{"formula": "amorphous Ga-Zn mixed oxide with a molar Ga-to-Zn ratio of 1:1", "case": "O atom (neighbours Ga at 1.87 Å (which has 4 O), Ga at 1.88 Å (4 O), Ga at 2.07 Å (5 O)), defect-free, melt-quenched sample 4, broadened by 1 eV, energy scale aligned to the experimental peak of ZnO", "xc": "r²SCAN with half a core hole", "remark": "not checked against measurements; a learned potential made the glass", "oxygen K-shell absorption cross-section σ at the spectrum's only peak [Mb]": 1.56}
{"formula": "the reaction Ni(CO)4* → Ni(CO)3* + CO* on Al-terminated Ni2Al3(10-11)", "xc": "harmonic transition-state theory on rev-vdW-DF2", "remark": "this method missed its lab check on barriers; a bond is so stretched that an adsorbate may be little more than its pieces", "log10 of the reverse rate coefficient in s⁻¹ per surface site at 300 °C, for unit coverages of the reacting species": 3.8}
{"formula": "2×2 adatom structure of clean Ge(111)", "case": "reaction PH2C(CH3)3(g) → PH2* + C(CH3)3* (dissociative adsorption; PH2 goes to the Ge rest atom and C(CH3)3 to the Ge adatom) at an adatom and the nearest rest atom (bare Ge and bare Ge), surface supercell of 1.66 nm²", "xc": "r²SCAN+rVV10", "remark": "not checked against measurements; other bonds change too", "reaction energy ΔE, separated reactants → product [eV]": -1.23}
{"formula": "Pt(CH2CHCH)* → Pt* + CH2CHCH* on the Pt(111) surface", "xc": "harmonic transition-state theory on optB88-vdW//rev-vdW-DF2", "remark": "the same calculation in rev-vdW-DF2 missed its lab check on barriers", "log10 of the forward rate constant in s⁻¹ at 200 °C": 5.4, "log10 of the forward rate constant in s⁻¹ at 300 °C": 6.6, "log10 of the forward rate constant in s⁻¹ at 400 °C": 7.5, "log10 of the reverse rate coefficient in s⁻¹ per surface site at 300 °C, for unit coverages of the reacting species": 9.1}
{"formula": "Si DB with Si_2O backbonding near the Al2O3/Si(001) interface", "case": "0.6 Å into the Si from interface 2, the lower (001) face of Si against Al2O3, total charge 0, reaction: Si• + HF → Si-F + H", "xc": "r²SCAN+rVV10 + transition-state theory with a kT/h prefactor", "remark": "one path at one site in one model; the released atom ends up bonded, not free; an end point may not be fully relaxed; more than one step, with one saddle converged; the path dips below its start; not checked against measurements", "log10 of the forward rate constant (s⁻¹) from the ZPE-corrected barrier at 125 °C": 2.5, "log10 of the forward rate constant (s⁻¹) from the ZPE-corrected barrier at 400 °C": 7.0}
{"formula": "monoclinic HfO2", "sg": "P21/c", "case": "Lu on Hf's site next to Nb on Hf's site, charge -1, spin 1/2, about C1 symmetry", "xc": "DD-PBE0 on HSE06 geometries", "total spin population on the Hf atoms [electrons]": 0.04, "total spin population on the Lu atoms [electrons]": 0.00, "total spin population on the Nb atoms [electrons]": 0.76, "total spin population on the O atoms [electrons]": 0.20}
{"formula": "amorphous Ga2O3", "case": "O atom (bonded to 3 Ga; 2.58 Å from the defect) at an O vacancy (charge +2; the missing O was bonded to 3 Ga; nearest metals Ga at 2.2 Å, Ga at 2.5 Å, Ga at 2.5 Å, Ga at 3.0 Å and Ga at 3.6 Å)", "xc": "DFT (r2SCAN)", "remark": "such values missed their lab check; a learned potential made the glass", "C_Q(¹⁷O) [MHz]": 5.86, "quadrupolar asymmetry": 0.08}
{"formula": "Tl-doped ZnO (P63mc, 2.78% of Zn sites substituted, 1.2×10²¹ cm⁻³)", "case": "neutral dopants in a periodic supercell, undoped r2SCAN lattice parameters, without SOC", "xc": "LAK on r²SCAN geometries", "remark": "not checked against measurements", "calculated undoped host band gap [eV]": 1.465}
{"formula": "Al(CH3)3 on Al-terminated Al3Ti(110) with a preadsorbed N(CH3)2 density of 3.6 × 10¹⁴ cm⁻²", "case": "A = 1.4 nm²", "xc": "RPBE//rev-vdW-DF2", "remark": "the same calculation in rev-vdW-DF2 missed its lab check on clean surfaces; an adsorbed state may be short-lived; it may split as it lands; it binds differently on the clean surface", "ΔΔE_ads vs. clean surface (positive = weaker binding) [eV]": 0.31}
{"formula": "SiO2/Si0.75Ge0.25(001) system with the in-plane lattice parameter fixed to that of Si", "case": "Si atom (bonded to 1 O at 1.64 Å, 2 Si at 2.33 to 2.35 Å and 1 Ge at 2.39 Å; bonded to the added O; 1.0 Å into the Si0.75Ge0.25 from the interface) at a Si dangling bond (backed by two Si and one Ge, a model of the Pb1 centre) with added OH (charge 0; 0.2 Å into the amorphous SiO2 from the interface) in a stack", "xc": "HSE06 ΔSCF", "remark": "atoms' shifts narrowly missed their lab check; one small model of the interface; the alloy is an ordered stand-in; the frozen core made Si's shifts 12% too large in test molecules", "EB(Si 2p, with defect) − EB(Si 2p, same atom without defect) [eV]": 0.69}
{"formula": "Al7BN8", "sg": "Cm", "case": "Bi on Al's site, an ordered alloy, on the 4b site with 4 N neighbours at a mean 1.88 Å", "xc": "DFT (r2SCAN)", "Q_Bader(Bi), q = +2 [e]": 1.93, "Q_Bader(Bi), q = +1 [e]": 1.68, "Q_Bader(Bi), q = 0 [e]": 1.49, "Q_Bader(Bi), q = -1 [e]": 1.01, "Q_Bader(Bi), q = -2 [e]": 0.68}
{"formula": "a-In–Ga–Zn–O with cation ratio In:Ga:Zn = 1:3:2", "case": "O atom (neighbours Ga at 1.82 Å (which has 4 O), Zn at 1.87 Å (3 O), Zn at 1.90 Å (4 O); 2.38 Å from the defect) at an O vacancy holding two H (charge 0; as two H on metals; the missing O was bonded to 1 Ga and 3 Zn; nearest metals Zn at 1.7 Å, Zn at 2.0 Å, Ga at 2.3 Å, Zn at 2.9 Å and Ga at 3.2 Å)", "xc": "DFT (r2SCAN)", "remark": "not checked against measurements; a learned potential made the glass; with the core hole its sign may differ", "O 1s XPS binding energy shift (initial-state approximation) referenced to the mean of all O sites in the defect-free film [eV]": -1.12, "initial-state O 1s core-level binding energy shift relative to the same atom in the defect-free structure [eV]": -1.37}
{"formula": "gaseous InH(NH2)2", "case": "name: diamidohydridoindium", "xc": "binary-encounter-Bethe (BEB) theory on G0W0 levels//ωB97X-D3(BJ)", "remark": "not checked against measurements", "electron-impact ionization rate constant (Maxwellian EEDF, Te = 2 eV) [m³/s]": 4e-16, "electron-impact ionization rate constant (Maxwellian EEDF, Te = 3 eV) [m³/s]": 2.8e-15, "electron-impact ionization rate constant (Maxwellian EEDF, Te = 5 eV) [m³/s]": 1.6e-14, "electron-impact ionization rate constant (Maxwellian EEDF, Te = 10 eV) [m³/s]": 7.7e-14}
{"formula": "As dangling bond (backed by two Ga and one Al) with Se in place of the As near the interface of Al2O3 on As-terminated GaAs(001)", "case": "interface 2: GaAs(001)/Al2O3, lower GaAs face, As termination, 1.0 Å into GaAs", "xc": "hybrid DFT (HSE06)", "remark": "one site in one model", "net spin moment of the cell at charge 0 [μB]": 0.00, "nearest-neighbour distance of the Se atom (Se–Ga), q = 0 [angstrom]": 2.402, "IAO charge of the Se atom, charge state 0 [e]": -0.27}
{"formula": "α-Al2O3", "sg": "R-3c", "case": "Ag on Al's site, charge 0, spin 1, about C3 symmetry, nucleus: Al with 6 O at 1.82 to 1.99 Å, 3.25 Å from the atom with the most spin, mean of 3 alike", "xc": "r²SCAN on HSE06 geometries", "remark": "the sign means little, as η is near 1", "²⁷Al quadrupolar coupling constant [MHz]": -2.93}
{"formula": "amorphous Ga-Zn mixed oxide with a molar Ga-to-Zn ratio of 1:2", "case": "O atom (bonded to 1 Ga and 2 Zn; 2.14 Å from the defect) at an O vacancy with one H 4.0 Å away (charge -1; as H on metal; the missing O was bonded to 1 Ga and 2 Zn; the metals nearest to the vacant site are Zn at 1.4 Å, Zn at 1.7 Å, Ga at 2.1 Å, Ga at 3.1 Å and Zn at 3.2 Å)", "xc": "DFT (r2SCAN)", "remark": "not checked against measurements; a learned potential made the glass; metals trap two of the electrons, and in HSE06 such forms are almost never as stable as charge +1; without the cell's charged background, about 0.2 eV higher per unit of positive charge; with the core hole its sign may differ", "O 1s XPS binding energy shift (initial-state approximation) referenced to the mean of all O sites in the defect-free film [eV]": -0.24, "initial-state O 1s core-level binding energy shift relative to the same atom in the defect-free structure [eV]": -0.04}